Calculated properties

crystal & case & functional & remark & formation energy (charge 0, as two hydroxyls) [eV] & formation energy (charge 0, as a whole molecule) [eV] \\
\hline
H2O/2OH defect from one additional water molecule in a-InGaZnO4 (270 K/ps quench) & mean over sites beside voids, Fermi level at the conduction band minimum, against water vapour & HISS & a learned potential made the glass; not checked against measurements, and a related check on crystals missed; without dispersion & -1.57 & -0.77 \\